Simulation summary

* TaPtAl (#216), uniaxial strain ∥ [110]: -2.4%: PBEsol on HSE06 bands + SOC hole mobility μ<sub>h</sub> at 300 K (averaged over directions) 692.6 cm²/Vs, longitudinal hole mobility μ<sub>h</sub> (along the stress, T = 300 K) 701.0 cm²/Vs, mean transverse hole mobility μ<sub>h</sub> (⊥ loading axis, T = 300 K) 688.4 cm²/Vs
* LiIrS2 (P-3m1): PBEsol on HSE06 bands + SOC hole mobility μ<sub>h</sub> at 300 K (averaged over directions) 39.70 cm²/Vs, basal-plane hole mobility at 300 K 46.85 cm²/Vs, mobility of holes in the c direction at 300 K 25.41 cm²/Vs
* barium disulfide (BaS<sub>2</sub>) (#140), (001) in-plane biaxial strain of +0.5%: PBEsol on HSE06 bands + SOC hole mobility μ<sub>h</sub> at 300 K (averaged over directions) 25.74 cm²/Vs, mean mobility of holes parallel to the strained plane at 300 K 33.91 cm²/Vs, μ<sub>p</sub> normal to the strained plane at 300 K 9.408 cm²/Vs
* GaAl<sub>2</sub>BP<sub>4</sub> (#25), under an applied pressure of 1.5 GPa: PBEsol on HSE06 bands + SOC hole mobility μ<sub>h</sub> at 300 K (averaged over directions) 336.6 cm²/Vs